Calculated properties

zinc-blende InP [F-43m], Pt on In's site, charge -1, no free-carrier scattering
functional: HSE06 (partly with r2SCAN force constants) + T-matrix and Boltzmann transport
remark: the same calculation in r2SCAN missed its lab check on dopants that give free carriers; the defect's scattering is probably a little low; rough, as its electronic state depends on the k-points; the force constants are rough
concentration of defects at which the phonon thermal conductivity at room temperature falls by 10%: 1e+18 cm⁻³
concentration of defects at which the phonon thermal conductivity at room temperature falls by 50%: 2e+19 cm⁻³

zinc-blende gallium arsenide [F-43m], (V(Ga)–H(i)) defect complex, net charge -1, electron spin 1/2, roughly Cs local symmetry
functional: DD-PBE0 on HSE06 geometries
remark: probably depends on the cell's size
net unpaired spin on all arsenic atoms combined: 0.83 electrons
net unpaired spin on all gallium atoms combined: 0.15 electrons
net unpaired spin on all hydrogen atoms combined: 0.01 electrons